Computed values

Compound; Symmetry; Method; Result
Fe₁₅O₁₆; C2/m; r2SCAN+U; electron band mass 9.90 mₑ
C₂₆H₃₀N₂NiO₄P₂S₄; P1̄; r2SCAN+rVV10; electron m* at 5° relative to the a axis 27 mₑ
As₃Ca₂GeIr₄; P4̄m2; r2SCAN meta-GGA; mean atomic volume 17.9 Å^3/atom
TlCrSeO6; P312; r2SCAN meta-GGA; electronic density of states N(EF) with SO coupling 0.03 per eV per atom
Li2CoO3; C2/m; r2SCAN+U shifted to the HSE06 gap; "refractive index extrapolated to infinite wavelength 2.43; optical dielectric constant 5.93; n at 589 nm 2.63; optical anisotropy Δn in the long-wavelength limit 0.295; Δn(589 nm) 0.374; Abbe's number 8.3"
K2AgInCl6; P21/c; r2SCAN+rVV10; "K 3p PDOS per atom integrated over occupied states 6.0; band center ε_3p − E_VBM of occupied K states -12.12 eV; Ag 4d PDOS per atom integrated over occupied states 9.9; band center ε_4d − E_VBM of occupied Ag states -1.72 eV; In 5s PDOS per atom integrated over occupied states 0.8; band center ε_5s − E_VBM of occupied In states -6.95 eV"
CoF₂·2H₂O; P1̄; r2SCAN+U+rVV10; effective mass of holes at 2° to the a-axis 36 mₑ
AsHfNi₂; P6₃/mmc; r2SCAN meta-GGA; "imaginary part of the dielectric constant due to interband transitions at 0.5 eV 9.4; imaginary part of the dielectric constant due to interband transitions at 0.75 eV 21; imaginary part of the dielectric constant due to interband transitions at 1 eV 26; imaginary part of the dielectric constant due to interband transitions at 1.25 eV 19; imaginary part of the dielectric constant due to interband transitions at 1.5 eV 14; imaginary part of the dielectric constant due to interband transitions at 2 eV 17"
CaCl₈Fe₂; C2/c; r2SCAN+U+rVV10; "average atomic basin volume of calcium from Bader analysis 13.4 Å³; average atomic basin volume of iron from Bader analysis 11.2 Å³; average atomic basin volume of chlorine from Bader analysis 33.0 Å³"
Ag₂Ni₂O₆Rh; C2/m; r2SCAN+U; "saturation magnetisation μ_0M_s 0.084 T; degree of spin polarisation at the Fermi energy 100 %"
AlMo₂V; P4₂/mmc; r2SCAN meta-GGA; "principal EFG component Vzz at the V site 3.50 ×10²¹ V/m²; EFG asymmetry parameter η at the V site 0.00; absolute value of the nuclear quadrupole coupling constant of vanadium 4.40 MHz; frequency of the uppermost V NQR line 0.944 MHz; principal EFG component Vzz at the Mo site 12.2 ×10²¹ V/m²; EFG asymmetry parameter η at the Mo site 0.18"
YIr2Al3; P6/mmm; r2SCAN meta-GGA; "imaginary part of the dielectric constant due to interband transitions at 3 eV 9.8; imaginary part of the dielectric constant due to interband transitions at 5 eV 10"